Simulation summary

A vacancy of Si in beta-Si3N4 in P63/m (net spin 1 μB at charge -1 and 0 μB at charge -2) was studied in HISS (remark: such barriers missed their lab check, and real ones can be far lower), where its Eb,n (classical, CC diagram, q = -1 before capture) equals 2.49 eV and its Marcus barrier for hole capture in charge state -2 equals 0.33 eV.
Within DD-r2SCAN, Ni at the Hf position in monoclinic hafnium oxide in P2₁/c, #14 (net spin 1 μB at charge -1 and 2 μB at charge -2) (remark: the spin is unsure; the host also self-traps holes; from an extrapolated curve; such barriers missed their lab check, and real ones can be far lower) is found to have a classical hole trapping barrier from configuration-coordinate potential energy curves, defect charge -2 before capture of 0.13 eV.
Within hybrid DFT (HSE06), an interstitial Nb atom in silicon (Si) (net spin 3 μB at charge +2 and 2 μB at charge +1) (remark: from an extrapolated curve; such barriers missed their lab check, and real ones can be far lower) is found to have an Eb,n (classical, CC diagram, q = +2 before capture) of 1.79 eV.
Within hybrid DFT (HSE06), As on Si's site next to a vacancy of O in alpha-quartz SiO2 in P3221 (net spin 1 μB at charge +2 and 0 μB at charge +1, in a metastable form at charge +1) (remark: it has rearranged away from the named sites; an unsure charge correction; such barriers missed their lab check, and real ones can be far lower) is found to have a classical hole trapping barrier from configuration-coordinate potential energy curves, defect charge +1 before capture of 0.00 eV and a Marcus barrier for hole capture in charge state +1 of 0.01 eV.
A missing C atom complexed with Cl at the C position in 4H-silicon carbide (on the hexagonal site of C and the hexagonal site of C, net spin 1 μB at charge +2 and 0 μB at charge +1, in a metastable form at charge +2) was studied in HISS (remark: such barriers missed their lab check, and real ones can be far lower), where its Eb,n (classical, CC diagram, q = +2 before capture) equals 1.73 eV, its Marcus barrier for electron capture in charge state +2 equals 0.95 eV, its classical hole trapping barrier from configuration-coordinate potential energy curves, defect charge +1 before capture equals 1.07 eV and its Marcus barrier for hole capture in charge state +1 equals 0.44 eV.
Within HISS, Se on O's site in InGaZnO4 in P2/m (with its cations ordered, on the O site with 1 Ga + 3 In neighbours at a mean 2.15 Å, net spin 0 μB at charge +6 and 1 μB at charge +5, in a metastable form at charge +6) (remark: it has rearranged away from the named sites; the same atoms are lower as another defect; one charge is never the lowest (negative U); an unsure charge correction; one vibration describes it poorly; the carrier changes its orbital on the way; from an extrapolated curve; such barriers missed their lab check, and real ones can be far lower) is found to have an Eb,n (classical, CC diagram, q = +6 before capture) of 0.01 eV, a Marcus barrier for electron capture in charge state +6 of 0.01 eV and a Marcus barrier for hole capture in charge state +5 of 0.14 eV.